Computed values

## Ag2Ta4O11 (space group R-3c), Cl on O's site, site 36f at 0.03 0.28 0.53
DFT-HSE06 results
remark: further charges may be stable
transition level above valence band (+1/0): 4.07 eV
transition level below conduction band (+1/0): 0.06 eV